r2SCAN gives Mo$_2$Nb [Cmme, No. 67] an intrinsic resistivity at 300 K of 7.6 uOhm cm.